First-principles data

Compound; Symmetry; Case; Theory; Remark; Result
Cu2PBr; P3m1; -; PBE+D3(BJ); doubtful: the k-mesh, or the interpolation on it, may be too coarse; DOS within ~0.4 eV of EF 0.426 states/eV per atom
rhombohedral Pt2La3; R-3; -; r²SCAN; -; DOS within ~0.4 eV of EF 0.911 states/eV per atom
monoclinic V3TiO8; P2/m; -; PBEsol; -; "DOS within ~0.4 eV of EF 0.473 states/eV per atom; spin polarization near EF 78.84 %; maximum atom-resolved spin moment 1.113 Bohr magnetons"
tetragonal Al8Cu4Y; I4/mmm; -; revTPSS; -; DOS within ~0.4 eV of EF 0.273 states/eV per atom
HfTiV2O8; Cmm2; +2% biaxial strain in the (010) plane; PBEsol; -; "DOS within ~0.4 eV of EF 0.373 states/eV per atom; spin polarization near EF 91.90 %; maximum atom-resolved spin moment 1.068 Bohr magnetons; elastic strain energy 14.47 meV per atom; mean in-plane stress (negative in compression) 10.84 GPa"
tetragonal PtMn3N; P-4m2; -; r²SCAN; -; "DOS within ~0.4 eV of EF 0.424 states/eV per atom; maximum atom-resolved spin moment 3.710 Bohr magnetons"
hexagonal vanadium nitride; P6_3/mmc; -; PBEsol; -; DOS within ~0.4 eV of EF 0.456 states/eV per atom
orthorhombic IrRu3O8; Cmmm; biaxial ε∥ = +1%, (010) plane; PBEsol; -; DOS within ~0.4 eV of EF 0.566 states/eV per atom
rhombohedral Al8BSi5; R-3m; -; PBEsol; -; DOS within ~0.4 eV of EF 0.295 states/eV per atom
LaMn4Ga8; I4/mmm; -; PBE; -; "DOS within ~0.4 eV of EF 0.574 states/eV per atom; spin polarization near EF -18.71 %; maximum atom-resolved spin moment 2.335 Bohr magnetons"
HfTi2Nb3N6; C2/m; +2% uniaxial strain along [001]; PBEsol; -; "DOS within ~0.4 eV of EF 0.426 states/eV per atom; elastic strain energy 4.641 meV per atom; tension-positive uniaxial stress 7.259 GPa"
NbWV2S8; Imm2; -; PBE; -; DOS within ~0.4 eV of EF 0.623 states/eV per atom